Computed values

Boltzmann transport at a constant relaxation time (r2SCAN's bands fitted to HSE06's, with spin-orbit coupling) gives ZnGaAlGeN4 (I-4) (temperature: 600, bands: hse06, doping: 21) a peak power factor with holes at 600 K for 10 fs along the best axis of 76.9 μW/(cm K²) and a ratio of the best axis's peak power factor with holes at 600 K to the worst axis's at that doping of 1.0.